Calculations on PuMoB4 (Pbam) with r²SCAN yield an unscreened plasma frequency of 1.10 eV, a root-mean-square Fermi velocity of 1.04 ×10⁵ m/s, a product of electrical resistivity ρ and carrier mean free path λ of 49.0 ×10⁻¹⁶ Ω m², a smallest intraband plasma frequency of 0.40 eV, a maximum Drude plasma frequency of 1.53 eV and a ρ × λ (best axis) of 27.1 ×10⁻¹⁶ Ω m².

With r²SCAN, we obtain for Sc₃FeGa₃Ge₂ (P6̄2m) an unscreened plasma frequency of 1.14 eV, a root-mean-square Fermi velocity of 1.89 ×10⁵ m/s, a product of electrical resistivity ρ and carrier mean free path λ of 81.8 ×10⁻¹⁶ Ω m², a smallest intraband plasma frequency of 1.04 eV, a maximum Drude plasma frequency of 1.32 eV and a ρ × λ (best axis) of 56.8 ×10⁻¹⁶ Ω m².